Simulation summary

When the etch step (*NH)(*O)2SiF + H2O(g) → (*O)2SiF(OH)···*NH2 (H2O adding across the Si-N back bond; NH in place of one of the site's O neighbours) on OH-terminated α-cristobalite SiO₂(101) (4.9 single silanols/nm²) (in-plane supercell area: 1.63 nm2) is calculated with r2SCAN+rVV10, the length of the new Si-O bond in the product is 1.66 Å and the length of the new N-H bond in the product is 1.02 Å.